- SiO<sub>2</sub> on (1-100)-oriented GaN, Si atom (bonded to 3 O at 1.62 to 1.66 Å and 1 Si at 2.44 Å; 1.4 Å from the defect's centre; 5.7 Å into the amorphous SiO2 from the interface) at an O vacancy (charge 0; 5.5 Å into the amorphous SiO2 from the interface) in a stack: HSE06 ΔSCF (remark: atoms' shifts narrowly missed their lab check; one small model of the interface; the frozen core made Si's shifts 12% too large in test molecules) Si 2p chemical shift from the average binding energy in the bulk-like region of the amorphous SiO<sub>2</sub> in the absence of the defect -0.42 eV